{"compound": "WO2", "space_group": "Pnma, #62", "system": "(102) surface", "method": "DFT (r2SCAN)", "specific surface energy [J/m^2]": 0.70}
{"compound": "Ni5N", "space_group": "I4/m", "system": "(001) surface, no spin", "method": "DFT (r2SCAN)", "specific surface energy [J/m^2]": 1.86}
{"compound": "ScMo2Co3Ge3", "space_group": "Imm2, #44", "system": "(051) surface, no spin", "method": "r²SCAN+rVV10", "remark": "may be polar", "specific surface energy [J/m^2]": 2.63}
{"compound": "zavaritskite (BiOF)", "system": "(001) surface", "method": "DFT (r2SCAN)", "remark": "may be polar", "specific surface energy [J/m^2]": 2.07}
{"compound": "Zr3Ti3Cr6Ge5Si", "space_group": "P-62m, #189", "system": "(10-11) surface", "method": "DFT (r2SCAN)", "specific surface energy [J/m^2]": 1.93}
{"compound": "BaBi2O6", "space_group": "P-31m, #162", "system": "(0001) surface", "method": "DFT (r2SCAN)", "specific surface energy [J/m^2]": 0.68}
{"compound": "Li2Fe2Ru2O9", "space_group": "P3c1, #158", "system": "(01-11) surface", "method": "DFT (r2SCAN)", "remark": "may be polar", "specific surface energy [J/m^2]": 1.41}
{"compound": "CdSn2As2", "space_group": "I41/amd, #141", "system": "(103) surface", "method": "r²SCAN+rVV10", "specific surface energy [J/m^2]": 0.51}
{"compound": "TaPtCu", "space_group": "Ama2", "system": "(101) surface", "method": "DFT (r2SCAN)", "specific surface energy [J/m^2]": 2.38}
{"compound": "Ca2CuFeO3S", "space_group": "P4/nmm", "system": "(001) surface", "method": "DFT (r2SCAN)", "specific surface energy [J/m^2]": 0.93}
{"compound": "HfW4C5", "space_group": "P63/mmc, #194", "system": "(20-23) surface", "method": "DFT (r2SCAN)", "specific surface energy [J/m^2]": 3.41}
{"compound": "NbV7O8", "space_group": "I-42m, #121", "system": "(110) surface", "method": "DFT (r2SCAN)", "remark": "may be polar", "specific surface energy [J/m^2]": 1.28}